According to r2SCAN molecular dynamics, the recoil ejection of F from the surface of F-covered α-cristobalite SiO2(101) (4.9 F atoms/nm²) (kick 25° from the outward normal at a random open azimuth to the F atom, which has 1 F-Si bond to the surface and is outermost, 1.63 nm² cell at 0 K, one trajectory after a recoil of 8.116 eV) has a m(F) within the atomic spheres at t = 7.41 fs of 0.00 Bohr magnetons, a m(F) within the atomic spheres at t = 15.56 fs of 0.00 Bohr magnetons, a m(F) within the atomic spheres at t = 26.57 fs of 0.49 Bohr magnetons, a m(F) within the atomic spheres at t = 43.82 fs of 0.62 Bohr magnetons and a m(F) within the atomic spheres at t = 61.56 fs of 0.62 Bohr magnetons.

According to r2SCAN molecular dynamics, the recoil ejection of F from the surface of dimerized Si(100) (2×1) carrying 1.7 F atoms/nm² on former H sites of an adlayer of one H per dimer atom (1.18 nm² slab at 0 K, outermost F with 1 bond to substrate Si, launched at 6.778 eV along the outward normal, single run) has a m(F) within the atomic spheres at t = 6.78 fs of 0.00 Bohr magnetons, a m(F) within the atomic spheres at t = 14.87 fs of 0.00 Bohr magnetons, a m(F) within the atomic spheres at t = 23.87 fs of 0.00 Bohr magnetons, a m(F) within the atomic spheres at t = 35.87 fs of 0.44 Bohr magnetons and a m(F) within the atomic spheres at t = 49.37 fs of 0.53 Bohr magnetons.

According to r2SCAN molecular dynamics, the recoil ejection of F from the surface of (100)-oriented TiN with 8.4 × 10¹⁴ fluorine atoms/cm² added to its bare surface (0.71 nm² slab at 0 K, outermost F with 1 bond to substrate Ti, launched at 6.553 eV along the outward normal, single run) has a m(F) within the atomic spheres at t = 6.92 fs of 0.00 Bohr magnetons, a m(F) within the atomic spheres at t = 15.3 fs of 0.00 Bohr magnetons, a m(F) within the atomic spheres at t = 24.01 fs of 0.00 Bohr magnetons, a m(F) within the atomic spheres at t = 36.91 fs of 0.36 Bohr magnetons and a m(F) within the atomic spheres at t = 52.22 fs of 0.43 Bohr magnetons.

According to r2SCAN molecular dynamics, the recoil ejection of F from the surface of (100)-oriented Si0.5Ge0.5 (2×1 reconstruction, starting termination of one H per dimer atom, subsequent HF uptake of 1.6 nm⁻²) (single recoil event of 7.8 eV, F knocked outward at 0° to the surface normal, starting 0.23 Å below the highest atom, 1 F-Si bond to the substrate, 1.22 nm² supercell at 0 K) has a m(F) within the atomic spheres at t = 6.25 fs of 0.00 Bohr magnetons, a m(F) within the atomic spheres at t = 13.4 fs of 0.00 Bohr magnetons, a m(F) within the atomic spheres at t = 20.38 fs of 0.00 Bohr magnetons, a m(F) within the atomic spheres at t = 30.88 fs of 0.00 Bohr magnetons, a m(F) within the atomic spheres at t = 42.88 fs of 0.41 Bohr magnetons and a m(F) within the atomic spheres at t = 56.38 fs of 0.46 Bohr magnetons.